Computed values

Fe2Co3Al (P-3m1), species: N2 by r²SCAN -> energy released on N2 uptake 4.17 eV per molecule, gravimetric N2 uptake in the first step 4.4 %